Simulation summary

Hf3ZrSe4H8 [R3m] / PBEsol / isotropic shear modulus μ (Hill approximation) 75.53 GPa / Young's modulus (Voigt–Reuss–Hill average) 185.5 GPa / C11 241.3 GPa / C12 66.91 GPa / C13 38.25 GPa / C33 252.5 GPa
triclinic Ni-Pt-Cu compound NiPtCu₁₂ [No. 2] / MACE-MPA-0 (machine-learned potential) / isotropic shear modulus μ (Hill approximation) 51.44 GPa / Young's modulus (Voigt–Reuss–Hill average) 137.8 GPa / highest Γ-point phonon frequency of the simulation cell 234.8 cm-1 / excess enthalpy over a mechanical mixture of C2/m NiCu₆ and C2/m PtCu₆ -4.715 meV per atom / Voigt-Reuss-Hill Poisson ratio ν_VRH 0.339 / longitudinal acoustic velocity (polycrystalline average) 4.636 km s⁻¹